Calculated properties

Within HSE06, Al₅AuMoTa (Pmm2) is found to have a calculated band-gap energy of 0.00 eV.